Calculations on Mn_4/TaC(100) (clean surface) (lowest heaped or upright form) with r²SCAN+rVV10 yield a shortest Mn-Mn distance within the cluster of 2.49 Å, a shortest distance to a surface C atom of 1.91 Å, a net Bader charge on the cluster of 0.55 e, a net Hirshfeld spin moment on the cluster of 1.4 μB and an adhesion energy against the free cluster frozen in this shape (positive if bound) of 6.59 eV.